{"compound": "V2C", "space_group": "P-3m1", "system": "(01-11) surface", "method": "DFT-r2SCAN", "vacuum work function [eV]": 4.7}
{"compound": "IMn2Pd7(001)", "space_group": "I4/mmm, tetragonal", "method": "DFT-r2SCAN", "vacuum work function [eV]": 4.6}
{"compound": "MgZr3N", "space_group": "Pm-3m", "system": "(110) surface", "method": "DFT-r2SCAN", "vacuum work function [eV]": 3.4}
{"compound": "RuSc2Te2(101)", "space_group": "I-42d, tetragonal", "method": "DFT-r2SCAN", "vacuum work function [eV]": 3.4}